r2SCAN on PBEsol geometries gives randomly distributed substitutional Ta on W sites in cubic tungsten [Im-3m, No. 229] (25.0 per 100 lattice sites) an estimated relative weight of W states in the Fermi-level PDOS of 70 % and an estimated relative weight of Ta states in the Fermi-level PDOS of 30 %. r2SCAN on PBEsol geometries gives randomly placed Ta atoms on Zr sites in ZrN [Fm-3m] (12.0 per 100 lattice sites, or 24% of the Zr sites) an estimated relative weight of Zr states in the Fermi-level PDOS of 51 %, an estimated relative weight of N states in the Fermi-level PDOS of 17 % and an estimated relative weight of Ta states in the Fermi-level PDOS of 31 %. r2SCAN on PBEsol geometries gives randomly distributed substitutional Rh on Si sites in orthorhombic rhodium silicide [Pnma, No. 62] (12.0 per 100 lattice sites, or 24% of the Si sites) (remark: the lattice partly rebuilt itself on relaxing; a cell changed shape, which a film might not allow; not fully relaxed) an estimated relative weight of Si states in the Fermi-level PDOS of 4 % and an estimated relative weight of Rh states in the Fermi-level PDOS of 96 %. r2SCAN on PBEsol geometries gives randomly distributed substitutional Ag on Ir sites in cubic iridium [Fm-3m, No. 225] (5.8 per 100 lattice sites) an estimated relative weight of Ir states in the Fermi-level PDOS of 98 % and an estimated relative weight of Ag states in the Fermi-level PDOS of 2 %.